DFT results

rev-vdW-DF2 gives monoclinic PdGeS2Te [No. 12] a computed energy band gap of 0.7 eV.
GW (G0W0 from HSE06) gives GeSi5 [C222] (+1.5% biaxial strain in the (001) plane) a computed energy band gap of 1.0 eV.
DFT-HSE06 predicts that rhombohedral Ag4CuCl5 [No. 160] (biaxially strained by +2.4% in the (0001) plane) has a computed energy band gap of 2.1 eV.
DFT-HSE06 predicts that orthorhombic Pt3Se [No. 63] has a computed energy band gap of 0.0 eV.